Simulation summary

When Li3Mn2F7 (#15) is calculated with PBE+U, the net magnetization is 0.00 μB/atom. When Y2MnCoPb2 (#115) is calculated with LDA (VWN), the net magnetization is 0.65 μB/atom. When Sr4VO6 (#167) is calculated with r2SCAN, the net magnetization is 0.00 μB/atom. We ran PBEsol on CaCoO2 (#123) (uniaxial strain ∥ [100]: -1%) and found that its net magnetization is 0.49 μB/atom. We ran LDA (VWN) on Fe5Co3PtNi (#38) and found that its net magnetization is 1.72 μB/atom. When NiPt (R-3m) is calculated with PBEsol, the net magnetization is 0.52 μB/atom. In experiments on NiPt (disordered, Fm-3m), the saturation moment per atom is 0.25 μB (disordered, vibrating sample magnetometer). When FeSi (iron monosilicide) (#191) is calculated with PBE, the net magnetization is 0.56 μB/atom. Measurements on FeSi (phase not stated) find a saturation moment per atom of 0.1 μB (5 K, disordered alloy, per Fe atom, magnetisation measurements). We ran PBE on Co2NiPtCu4 (#99) and found that its net magnetization is 0.51 μB/atom. When LaMn4Bi12 (#204) is calculated with PBE, the net magnetization is 0.72 μB/atom. We ran r2SCAN on tetragonal SRO (#140) (uniaxial strain ∥ [100]: -1.2%) and found that its net magnetization is 0.40 μB/atom. As measured, unstrained SrRuO3 (orthorhombic) has a saturation moment per atom of 0.28 μB (low temperature). We ran LDA on B2 CoFe (uniaxial strain ∥ [001]: +2.4%) and found that its net magnetization is 2.13 μB/atom. When unstrained CoFe (Pm-3m) is measured, the saturation moment per atom is 2.42 μB (ordered alloy). We ran PBE on FeN (Fm-3m) (on the lattice of VN) and found that its net magnetization is 1.29 μB/atom. We ran PBE on Co (Fm-3m) (spins ferromagnetic) and found that its net magnetization is 1.61 μB/atom. Measurements on Co (fcc, Fm-3m) find a saturation moment per atom of 1.7 μB (bulk phase value). When MnFeCo2 (P2/m) (+2.4% biaxial strain in the (010) plane) is calculated with r2SCAN, the net magnetization is 2.48 μB/atom. We ran PBE on TiVCSn (#156) (at 12 GPa) and found that its net magnetization is 0.09 μB/atom. When VAlO3 (#148) (under biaxial strain of -1.5% in the (0001) plane) is calculated with PBEsol, the net magnetization is 0.40 μB/atom. When Fe3Ge (#221) is calculated with LDA, the net magnetization is 1.48 μB/atom. In experiments on Fe3Ge (Pm-3m), the saturation moment per atom is 1.65 μB (cubic). We ran PBEsol on B2 ErZn (Pm-3m) (-1% uniaxial strain along [110]) and found that its net magnetization is 1.19 μB/atom. When Ti2VSe3Te3 (#156) (cell parameters taken from Hf2VSe3Te3) is calculated with PBE, the net magnetization is 0.13 μB/atom. When ThFe2 (Fd-3m) (at 6 GPa) is calculated with PBEsol, the net magnetization is 0.86 μB/atom. We ran RPBE on Pd3Co3GeSi2 (#174) and found that its net magnetization is 0.24 μB/atom. We ran r2SCAN on BiFeO3 (bismuth ferrite) (#161) (-1.5% (0001) biaxial strain, out-of-plane dimension fixed) (remark: not the ground state) and found that its net magnetization is 0.90 μB/atom. Experiment gives BiFeO3 (perovskite) a saturation moment per atom of 0.01 μB (in a saturating field, 5 K, weak ferromagnetism of canted antiferromagnet, epitaxial film, SQUID magnetometry). We ran PBE on MnFe2Ni9 (#123) and found that its net magnetization is 1.20 μB/atom. We ran r2SCAN on LuScMn2O6 (P-3m1) and found that its net magnetization is 0.80 μB/atom.